Q: What does r²SCAN give for Re2Ru3Ir7 (space group Amm2)?
A: The formation energy from the elements is -0.15 eV atom⁻¹.

Q: What does r²SCAN give for HoMn12 (space group I-4m2)?
A: The formation energy from the elements is -0.03 eV atom⁻¹.

Task: estimate the r²SCAN result for NaCa5MgNi3O12 (space group C2).
Answer: bulk modulus B 130 GPa

Q: What does r²SCAN+rVV10 give for LaVP2 (space group Pbcm)?
A: The cell volume per atom is 20.9 Å^3/atom.

Q: What does r²SCAN give for Co2CuGe3 (space group P21)?
A: The formation energy from the elements is 0.12 eV atom⁻¹.

Task: estimate the r²SCAN+U result for Fe2O3 (space group Cmc21).
Answer: formation energy from the elements -1.56 eV atom⁻¹
Experimentally, Fe2O3 (R-3c) has a formation enthalpy of -825 kJ/mol, or -1.71 eV/atom (dehydrated at 400 C).

Task: estimate the r²SCAN+rVV10 result for ThCu5Sb2 (space group P21/m) (spin-restricted).
Answer: calculated density 9.36 g/cm^3, atomisation energy per atom 4.37 eV atom⁻¹ and Fermi-level density of states 0.315 per eV per atom

Task: estimate the HSE result for CuNiF8 (space group Imm2).
Answer: calculated E_gap 1.23 eV